{"formula": "F2 adsorbed on the clean Si-Co-Si-terminated CoSi2(111) surface", "case": "coverage 0.91 per nm², reacted: split into 2 × F (on Si), 1 F-F bond opened", "xc": "RPBE", "shortest bond from adsorbate F to surface Si [Å]": 1.63}